Calculated properties

Formula, Symmetry, System, Functional, Remark, Result, experiment
orthorhombic SrGa2Te4, #66, "Ag_Sr defect, 1 of 4 replaced", DFT (PBEsol), -, substitution energy 4.43 eV, -
(100)-oriented orthorhombic CaAuIn surface, #62, slab thickness = 10.9 Å, hybrid DFT (HSE06), -, D(E) averaged from about 0.2 eV below to about 0.2 eV above EF 0.443 states/eV per atom, -
rhombohedral Nb3W2Mo2, #166, -, r²SCAN+SOC, -, D(E) averaged from about 0.2 eV below to about 0.2 eV above EF 0.525 states/eV per atom, -
CdHgSe2, Cm, "(010) surface, 6.5 Å film", HISS, -, IP 6.22 eV, -
hexagonal BaCu2Al, #194, -, hybrid DFT (HSE06), -, D(E) averaged from about 0.2 eV below to about 0.2 eV above EF 0.461 states/eV per atom, -
monoclinic Y3Sc2AlIn2N8, #10, -, MACE-MPA-0 (machine-learned potential), -, G_Hill 104.8 GPa; Young's modulus (Voigt–Reuss–Hill average) 260.6 GPa; Poisson's ratio (Voigt–Reuss–Hill average) 0.243; isotropic aggregate VP 7.219 km s⁻¹; transverse acoustic velocity vT in polycrystalline form 4.207 km s⁻¹; Debye temperature from elastic wave velocities 595.4 K, -
hexagonal LuNiIn, #189, -, DFT (r2SCAN), -, average volume per atom 19.1 Å3/atom, -
(10-10)-oriented hexagonal ScNiAl surface, #189, slab thickness = 5.9 Å, hybrid DFT (HSE06), -, workfunction 3.23 eV, -
(101)-oriented tetragonal MnFe2Ni3 surface, #123, slab thickness = 7.2 Å, DFT (r2SCAN), doubtful, workfunction 4.28 eV, -
(001)-oriented tetragonal Mg2Sc2Co surface, #139, slab thickness = 10.0 Å, PET-OMat-S (machine-learned potential), -, E_surf 0.66 J m-2, -
monoclinic Mg3Cd4S6Se, #8, -, hybrid DFT (HSE06), -, calculated widest band gap in the vicinity of the Fermi level 2.566 eV; calculated ε(lowest unoccupied) − ε(highest occupied) 2.566 eV, -
rhombohedral Y2PTe, #166, "V_P[0] defect, 28 atoms per supercell, pure elements as reference", hybrid DFT (HSE06), doubtful: it includes the strain energy of another functional's geometry, formation energy E_f 4.51 eV, -
MgTe, -, "(010) film, about 14 Å thick, with Se for the outermost Te", hybrid DFT (HSE06), -, calculated bandgap 2.86 eV, -
Sr3Lu4O9, R3, "neutral Lu vacancy (site 4 of 4), 32-atom cell", OFR2, -, total spin magnetic moment of the cell 3 Bohr magnetons; maximum site-projected spin moment 0.373 Bohr magnetons, -
(100)-oriented monoclinic Nb2Te3 surface, #12, slab thickness = 6.2 Å, PET-OMAD-S (machine-learned potential), -, E_surf 0.15 J m-2, -
monoclinic Ca5ZnO6, #12, "Ga_Zn defect, 1 of 4 replaced", DFT (r2SCAN), -, a-axis length 5.784 Å; b-axis lattice constant 10.03 Å; lattice constant c 5.776 Å; average of the 6 shortest interatomic distances from the doping site 2.367 Å; relative change in volume per atom 0.818 %, -
Ta6TeS3, Amm2, -, SevenNet-0 (machine-learned potential), doubtful: it includes the strain energy of another functional's geometry, mixing enthalpy with respect to I4/mmm Ta3Te2 and I4/mmm Ta3S2 6.264 meV/atom, -
cubic BaSr3Pd, #221, "Cs_Ba defect, 1 of 8 replaced", MS0, -, D(E) averaged from about 0.4 eV below to about 0.4 eV above EF 0.823 states/eV per atom, -
(11-20)-oriented rhombohedral ordered MgS0.5Te0.5 surface, #160, slab thickness = 10.6 Å, PBEsol+SOC, doubtful: it includes the strain energy of another functional's geometry, E_surf 0.36 J m-2, -
IrN2, P21/c, "(010) surface, 4.9 Å film", hybrid DFT (HSE06), doubtful: it includes the strain energy of another functional's geometry, E_surf 0.74 J m-2, -
(110)-oriented monoclinic ZnMoO4 surface, #13, slab thickness = 10.8 Å, HISS, -, calculated Eg^dir 4.827 eV, "bulk ZnMoO4 (wolframite, P2/c): band gap 3.22 eV"
In4GaAsSb4, I-4m2, -, DFT (r2SCAN), -, a-axis length 4.518 Å; lattice constant c 31.91 Å; crystallographic density Dx 5.564 g/cm³; ⟨dNN⟩ 2.741 Å; minimum atomic pair distance r_min 2.691 Å, -
(100)-oriented layered perovskite Sr2VO4 surface, -, slab thickness = 3.8 Å, DFT (r2SCAN), -, E_surf 1.01 J m-2, -
MgZnS2, Pna21, "neutral S vacancy (site 2 of 2), 32-atom cell, from the pure elements", hybrid DFT (HSE06), -, formation energy E_f 4.25 eV, -